DFT results

## Ta8Al in I4/mmm, neutral Ta vacancy (next to 2 Al and 12 Ta), 27-atom cell, Al-rich
r2SCAN+SOC results
remark: doubtful: it includes the strain energy of another functional's geometry
E_form: 2.81 eV

## Zn4Ag3MgBa2 in P-4m2, neutral Ag self-interstitial (Ag_{i}), vs. pure elements, 30 atoms/cell
r2SCAN+SOC results
remark: doubtful: it includes the strain energy of another functional's geometry
E_form: 0.49 eV

## ordered BiSbSe0.5Te2.5 in C2/m, neutral F in an interstitial position (F_{i}), vs. pure elements, 30 atoms/cell
PET-MAD-S 1.6+D3(BJ) (machine-learned potential) results
E_form: -2.26 eV

## Ta4AlS8 in I-4m2, neutral S vacancy (3-fold site), 26-atom cell, from the pure elements
DFT (r2SCAN) results
E_form: 3.75 eV

## PtZrHfTe6 in P3m1, neutral vacancy on the Te sublattice (V_{Te}) (site 5 of 6), vs. pure elements, 36 atoms/cell
HSE06+D3(BJ) results
remark: doubtful: it includes the strain energy of another functional's geometry
E_form: 2.50 eV

## MgBi2 in C2/m, neutral Bi-on-Mg antisite, 36-atom cell, Bi-rich
r2SCAN+SOC results
remark: doubtful: it includes the strain energy of another functional's geometry
E_form: 0.91 eV

## Sn4PbMgSe6 in P2/m, neutral vacancy on the Se sublattice (V_{Se}) (site 4 of 4), vs. pure elements, 24 atoms/cell
rSCAN results
E_form: 2.10 eV

## CaCO3-IIIb, neutral vacancy on the O sublattice (V_{O}) (site 4 of 6), vs. pure elements, 40 atoms/cell
r2SCAN+D3(BJ)-ATM results
remark: doubtful: it includes the strain energy of another functional's geometry
E_form: 5.00 eV

## GaAl7Sb8 in P1, neutral Al vacancy (site 2 of 7), 48-atom cell, from the pure elements
PET-MAD-S 1.6 (machine-learned potential) results
E_form: 2.87 eV

## Ca3Pt6B2Si in C2/m, neutral B interstitial, 36-atom cell, from the pure elements
r2SCAN+SOC results
remark: doubtful: it includes the strain energy of another functional's geometry
E_form: 2.19 eV

## AlZn2Ag4 in Cmmm, neutral vacancy on the Zn sublattice (V_{Zn}), vs. pure elements, 28 atoms/cell
MACE-MPA-0 (machine-learned potential) results
E_form: 0.57 eV

## ordered In0.4Al0.6As0.6Sb0.4 in Imm2, neutral vacancy on the Sb sublattice (V_{Sb}) (next to 4 In), vs. pure elements, 50 atoms/cell
hybrid DFT (HSE06) results
remark: doubtful: it includes the strain energy of another functional's geometry
E_form: 1.50 eV

## NbWS4 in P1, neutral W vacancy, 36-atom cell, from the pure elements
PET-OMat-S (machine-learned potential) results
remark: doubtful: it includes the strain energy of another functional's geometry
E_form: 6.08 eV

## Ga4ZnIr in I4/mcm, neutral H in an interstitial position (H_{i}), vs. pure elements, 24 atoms/cell
PET-OMat-S (machine-learned potential) results
E_form: 0.38 eV

## CaFeSbO5 in C2/c, neutral Xe interstitial, 32-atom cell, from the pure elements
hybrid DFT (HSE06) results
remark: doubtful: it includes the strain energy of another functional's geometry
E_form: 5.84 eV

## Al7ZnBa2 in P-4m2, neutral Al self-interstitial (Al_{i}), vs. pure elements, 40 atoms/cell
DFT (r2SCAN) results
remark: doubtful
E_form: 1.32 eV